DFT results

GGA-PBE run on Ba2YCu3O8 (space group P4/mmm), -2% biaxial strain in the (001) plane finished: volume = 12 Å³/atom
r²SCAN run on monoclinic Ni2PtSi4Zr (space group Pm, no. 6), at 8 GPa finished: density of states within about 0.2 eV of the Fermi level = 0.339 states/eV per atom
PET-OMat-S (machine-learned potential) run on tetragonal BaO6SrTi2 (space group P4/mmm, no. 123), +3% uniaxial strain along [001] finished: energy relative to the unstrained cell = 7.651 meV/atom, uniaxial stress, positive in tension = 6.198 GPa
MACE-MPA-0 (machine-learned potential) run on Sc2YGaSiO8 (space group Cm) finished: volume = 12 Å³/atom